Calculated properties

revPBE run on Mg5ZnO6 (C2/m, No. 12) finished: formation energy from the elements = -2.4 eV per atom
MACE-MPA-0 (machine-learned potential) run on In5GaAs2N4 (Cm, No. 8) finished: mean atomic volume = 19 Å³/atom
PBEsol run on Ni3Fe (I4/mmm, No. 139), Mo atom occupying a Fe lattice site, 1 in every 8 substituted (remark: doubtful) finished: ΔE_sub = 0.2 eV
PBE run on In3AlN4 (P3m1, No. 156), Zn atom occupying an Al lattice site, 1 in every 4 substituted finished: cell length a = 3.478 Å, c = 11.32 Å, average of the 4 shortest interatomic distances from the doping site = 2.155 Å, relative change in mean atomic volume = 0.859 %
PBEsol run on RuPt(11-20) surface (P-6m2, No. 187), film 9.6 angstroms in thickness (remark: doubtful) finished: DOS near EF (about ±0.2 eV) = 1.518 states/eV per atom
r2SCAN run on Sn2S3Se (Imm2), As substituting for S (site 2 of 3), 1 in 12 (remark: doubtful) finished: net spin magnetization integrated over the cell = 0.332 μ_B, maximum spin magnetic moment on a single atom = 0.091 μ_B
PBE run on InAl6P5As2 (Imm2, No. 44), neutral P-on-As antisite defect (next to 2 Al and 2 In), 28-atom supercell, referenced to the pure elements (remark: doubtful: it includes the strain energy of another functional's geometry) finished: formation enthalpy = -0.3 eV
PBEsol run on AlBNP (Cm), (010) surface, 4.6 Å film finished: DOS near EF (about ±0.2 eV) = 0.298 states/eV per atom
r2SCAN run on Ta5NbC3N3(010) surface (Amm2, No. 38), film 9.1 angstroms in thickness finished: DOS near EF (about ±0.2 eV) = 0.392 states/eV per atom
r2SCAN run on Mg2AsI (P3m1, No. 156), (0001) biaxial strain ε∥ = -0.75%, ordered-cell indexing finished: computed max. energy gap near EF = 1.334 eV, computed highest occupied to lowest unoccupied eigenvalue gap = 1.334 eV
LDA run on AlBCO (P3m1, No. 156), atomically thin sheet, 2L (remark: doubtful) finished: electron affinity = 3.4 eV
PBEsol+D3(BJ) run on Rb4Au7Sn2 (R-3m, No. 166) finished: DOS near EF (about ±0.4 eV) = 0.257 states/eV per atom
MACE-MPA-0 (machine-learned potential) run on GaBAl4N6 (Cm, No. 8) (remark: doubtful: the cell and its end members may not have kept one structure) finished: GaAl2N3–BAl2N3 mixing energy (Cm endmembers as reference) = 58.70 meV atom⁻¹
PBE run on HfOs (R-3m), under +2% of biaxial strain in the (111) plane finished: cell length a = 4.695 Å, c = 5.553 Å
PET-MAD-S 1.6+D3(BJ) (machine-learned potential) run on γ-copper monoiodide(110) surface, film 6.3 angstroms in thickness finished: surface energy per unit area = 0.2 J/m²
PBE run on HfNb3C2N2 (P-6m2, No. 187), S atom occupying a N lattice site, 1 in every 8 substituted (remark: doubtful) finished: ΔE_sub = 2.4 eV
PBE run on InMo7 (Im-3m, No. 229) finished: bulk elastic modulus = 231 GPa
r2SCAN+rVV10 run on SnMgSTe (R3m), neutral S-on-Te antisite, 28-atom cell finished: average displacement of first-nearest-neighbor atoms away from the defect site = -0.068 Å, maximum host-atom displacement = 0.149 Å
HSE06@PBE run on GaAl4P5 (Cm, No. 8), In atom occupying an Al lattice site (site 1 of 4), 1 in every 12 substituted finished: computed max. energy gap near EF = 2.233 eV, computed highest occupied to lowest unoccupied eigenvalue gap = 2.233 eV
PBEsol run on CdZn3O4 (P3m1, No. 156), neutral Cd-on-Zn antisite defect (site 2 of 3), 32 atoms/cell finished: computed highest occupied to lowest unoccupied eigenvalue gap = 0.048 eV
PET-OMAD-S (machine-learned potential) run on MoSiC2 (R3m, No. 160) finished: mean atomic volume = 11 Å³/atom
LDA run on tetragonal WSi2 (I4/mmm), neutral W vacancy, under -0.5% of biaxial strain in the (001) plane, 27-atom cell finished: DOS near EF (about ±0.4 eV) = 0.165 states/eV per atom
r2SCAN run on Ni2SbPS6 (P31m, No. 157), atomically thin sheet, 2L finished: magnetic moment = 0.2 μB per atom
PET-OMat-S (machine-learned potential) run on Al3InB2N6 (P1, No. 1) finished: mean atomic volume = 10 Å³/atom